Q: What does r²SCAN+rVV10 give for Ge3Se4 (space group C2/m)?
A: The calculated density is 5.59 g/cm^3, the energy relative to competing phases is 107 meV atom⁻¹, the cohesive energy Ec is 3.44 eV/atom and the N(EF) is 0.32 per eV per atom.

Task: estimate the DFT (r2SCAN) result for Mg2BN2Br (space group C2/c).
Answer: calculated density 3.01 g/cm^3, energy relative to competing phases 0 meV atom⁻¹ and cohesive energy Ec 4.69 eV/atom
In experiments on Mg2BN2Br (monoclinic), the density is 3.004 g/cm³ (powder, X-ray density).

Task: estimate the DFT (PBEsol) result for TiTa2C2 (space group C2/c).
Answer: calculated density 11.56 g/cm^3, energy relative to competing phases 89 meV atom⁻¹ and N(EF) 0.59 per eV per atom

Task: estimate the DFT (r2SCAN) result for cubic Sr4Al6O12Te (space group #217).
Answer: calculated density 3.33 g/cm^3, energy relative to competing phases -14 meV atom⁻¹ and cohesive energy Ec 6.06 eV/atom

Task: estimate the DFT (r2SCAN) result for orthorhombic TiTaB3 (space group #63).
Answer: calculated density 9.02 g/cm^3, energy relative to competing phases 16 meV atom⁻¹, cohesive energy Ec 7.25 eV/atom and N(EF) 0.15 per eV per atom

Q: What does DFT (r2SCAN) give for cubic ZrMo2O8 (space group #198)?
A: The calculated density is 3.51 g/cm^3, the energy relative to competing phases is 9 meV atom⁻¹ and the cohesive energy Ec is 6.13 eV/atom.
Experimentally, ZrMo2O8 (monoclinic, C2/c) has a density of 4.771 g/cm³ (powder, X-ray density, X-ray diffraction).

Q: What does DFT (r2SCAN) give for Ni3B (space group Pnma) (no spin)?
A: The calculated density is 8.48 g/cm^3, the cohesive energy Ec is 5.28 eV/atom and the N(EF) is 0.65 per eV per atom.
In the lab, Ni3B (orthorhombic, Pnma) shows a density of 8.2 g/cm³ (theoretical density from lattice).

Task: estimate the r²SCAN+rVV10 result for orthorhombic CsHgScTe3 (space group #63).
Answer: calculated density 6.04 g/cm^3, energy relative to competing phases 5 meV atom⁻¹ and cohesive energy Ec 3.24 eV/atom